| Crystal | Space group | Case | Theory | Remark | Result | observed |
|---|---|---|---|---|---|---|
| Al2 Se3 | R$\bar{3}$c | keeping the Al$_{2}$S$_{3}$ lattice | LDA | - | directional harmonic mean hole mass ⟨1/m$_{h}$*⟩⁻¹ 0.441 mₑ | - |
| ZrHfSiO6 | P2 | - | HSE06@PBE | - | calculated band gap E$_{g}$ 6.30 eV | - |
| Lu1 O3 Y1 | P6$_{3}$/mmc | -1.2% uniaxial deformation along [0001] | PBE0@PBE | - | calculated band gap E$_{g}$ 5.81 eV | - |
| TlSe-type InTlTe$_{2}$ | - | - | PBE0 | - | calculated direct gap E$_{g}$,dir 1.443 eV | - |
| Co3 Cu2 Ni1 | Cm | - | MACE-MPA-0 (machine-learned potential) | - | formation enthalpy 0.06 eV per atom | - |
| eta-AuSn4 | Ccce | - | GGA-PBEsol | - | maximum first-shell Sn–neighbour separation r$_{max}$ 3.026 Å | - |
| Co1 Cu2 | I4/mmm | +2% equibiaxial strain in (110) | MEAM (force field) | - | volume 11.9 Å³/atom | - |
| Ga1 K2 Li3 O4 | P2$_{1}$/c | (001) biaxial strain, ε$_{∥}$ = +1.6%, ε$_{⊥}$ = 0 | RPBE | - | calculated band gap E$_{g}$ 3.47 eV | - |
| GaAlS3 | Pmn21 | - | GGA-PBEsol | - | calculated direct gap E$_{g}$,dir 1.436 eV | - |
| Cu1 Ge2 | I4/mcm | relaxed from Fmmm | GGA-PBE | - | volume 16.8 Å³/atom | - |
| Cd2 Pb1 Se1 Te2 | Imm2 | at 6 gigapascals | LDA | - | calculated direct gap E$_{g}$,dir 1.369 eV | - |
| Mg1 Pb3 Se2 Te2 | P3m1 | - | HSE | - | calculated direct gap E$_{g}$,dir 1.465 eV | - |
| SiGe5P8 | Pm | - | LDA | - | volume 21.6 Å³/atom | - |
| Be7 Dy3 Mn2 | R$\bar{3}$m | - | GGA-PBE | - | volume 14.0 Å³/atom | - |
| Au2 Cu1 Sn3 | P6$_{3}$/mcm | - | GGA-PBE | - | formation enthalpy -0.07 eV per atom | - |
| Ba3 O9 Sn1 Ti2 | Cmmm | ε = +2.4% along [100], all other strain components zero | GGA-PBE | - | energy difference ΔE with respect to the unstrained lattice 6.688 meV per atom; longitudinal stress in uniaxial tension (+) or compression (−) 6.465 GPa | - |
| RbKHo2S4 | C2/m | - | GGA-PBE | - | largest on-site spin moment 3.834 μ_B | - |
| cubic VO | - | - | GGA-PBEsol | - | cell length a 4.191 Å; ρ 6.042 g cm⁻³; mean nearest-neighbor separation 2.095 Å; min. V–1NN distance 2.095 Å; maximum first-shell V–neighbour separation r$_{max}$ 2.095 Å | a = 4.08 Å (NaCl type, 298 K), density 5.758 g/cm³ |
| Hf1 O6 Sn1 Sr2 | I4/m | - | SevenNet-l3i5 (machine-learned potential) | without LO-TO splitting | highest optical phonon frequency at Γ 775 1/cm | - |
| W5Nb | Cmmm | - | GGA-PBE | - | volume 16.4 Å³/atom | - |
| Al2 In1 N4 Sc1 | I$\bar{4}$ | - | LDA | doubtful | directional harmonic mean hole mass ⟨1/m$_{h}$*⟩⁻¹ 1.991 mₑ | - |
| Al1 In2 N3 | P$\bar{3}$m1 | - | PET-OMAD-S (machine-learned potential) | - | formation enthalpy -0.24 eV per atom | - |
| As2 Co1 Mn1 V2 | R3m | -3% equibiaxial strain in (11$\bar{2}$0) | GGA-PBE | without LO-TO splitting | highest optical phonon frequency at Γ 354 1/cm | - |
| F5 Ge2 O1 | C2/m | - | SevenNet-0 (machine-learned potential) | - | formation enthalpy -2.14 eV per atom | - |